Calculated properties

With HISS, we obtain for CaRhAsF(101) (P4/nmm, No. 129) (film 10.8 angstroms in thickness) a calculated band gap of 0.00 eV. Calculations on the (100) surface of PtAl3 (Pnma) (13.7 Å film) with HSE06 hybrid DFT yield a calculated band gap of 0.00 eV. Calculations on ZnVO3(010) (Cmcm, No. 63) (film 15.2 angstroms in thickness) with HSEsol yield a calculated band gap of 3.12 eV. With r²SCAN+rVV10, we obtain for BeTlBr3(001) (C2/m, No. 12) (film 10.8 angstroms in thickness) a calculated band gap of 4.00 eV.